Computed values

According to HSE06 on r2SCAN geometries, a Ga atom (bonded to 4 O; 2.74 Å from the defect) at interstitial H (charge -1; as H on metal; nearest metals In at 1.7 Å, Ga at 2.3 Å, Ga at 2.7 Å, Ga at 2.9 Å and Ga at 3.0 Å) in a-InGaO (In:Ga = 1:5) (remark: such values missed their lab check; a learned potential made the glass; usually not the lowest form at this charge; includes a lasting rearrangement of the glass) has a ⁷¹Ga quadrupolar coupling constant C_Q of 12.0 MHz. At the HSE06 on r2SCAN geometries level, a Ga atom (bonded to 4 O and 1 H; to 5 O without the defect; 1.89 Å from the defect) at an O vacancy holding one H (charge +1; as H on metal; the missing O was bonded to 1 In and 2 Ga; nearest metals Ga at 1.8 Å, Ga at 1.9 Å, In at 2.1 Å, Ga at 3.0 Å and Ga at 3.3 Å) in a-InGaO (In:Ga = 1:2) (remark: such values missed their lab check; a learned potential made the glass) shows a ⁷¹Ga quadrupolar coupling constant C_Q of -18.7 MHz. At the r2SCAN meta-GGA level, a Ga atom (bonded to 4 O; 2.86 Å from the defect) at interstitial H (charge -1; as a hydroxyl; nearest metals Ga at 2.4 Å, Zn at 2.5 Å, Ga at 2.7 Å, Zn at 2.8 Å and Ga at 2.9 Å) in a-GaZnO (Ga:Zn = 2:1) (remark: such values missed their lab check; a learned potential made the glass; metals trap two of the electrons; includes a lasting rearrangement of the glass) shows a ⁷¹Ga quadrupolar coupling constant C_Q of 13.2 MHz and an electric field gradient asymmetry parameter of 0.72. At the r2SCAN meta-GGA level, a Ga atom (bonded to 4 O; 3.74 Å from the defect) at an O vacancy (charge +2; the missing O was bonded to 3 Ga; nearest metals Ga at 1.6 Å, Ga at 2.2 Å, Ga at 2.6 Å, Ga at 3.3 Å and Ga at 3.4 Å) in a-GaZnO (Ga:Zn = 5:1) (remark: such values missed their lab check; a learned potential made the glass; includes a lasting rearrangement of the glass) shows a ⁷¹Ga quadrupolar coupling constant C_Q of -22.7 MHz and an electric field gradient asymmetry parameter of 0.54. At the LAK on r2SCAN geometries level, a Ga atom (bonded to 5 O at 1.86 to 2.04 Å) in amorphous Ga₂O₃ (no defects, quench #7) (remark: such values missed their lab check; a learned potential made the glass) shows a ⁷¹Ga quadrupolar coupling constant C_Q of -27.3 MHz.